When the gas-phase dissociative electron attachment e⁻ + ScOF → ScF + O⁻ is calculated with r2SCAN-D4//ωB97X-D3(BJ) (remark: not checked against measurements), the 0 K thermochemical limit for the reaction is 5.45 eV.

We ran PBE0-D3(BJ)//ωB97X-D3(BJ) on the gas-phase dissociative ionization e⁻ + Hdmap → dmap + H⁺ + 2 e⁻ (parent molecule: 1-dimethylamino-2-propanol, dmap: 1-dimethylamino-2-propoxyl radical) and found that its 0 K thermochemical limit for the reaction is 17.84 eV.

When the gas-phase dissociative electron attachment e⁻ + PbOF2 → PbF2 + O⁻ is calculated with r2SCAN-D4//ωB97X-D3(BJ) (remark: not checked against measurements), the 0 K thermochemical limit for the reaction is -0.78 eV.

When the gas-phase dissociative ionization e⁻ + Ta(O)Me2 → Ta(O)Me⁺ + CH3 + 2 e⁻ is calculated with B2GP-PLYP-D3(BJ)//ωB97X-D3(BJ) (remark: not checked against measurements), the 0 K thermochemical limit for the reaction is 10.54 eV.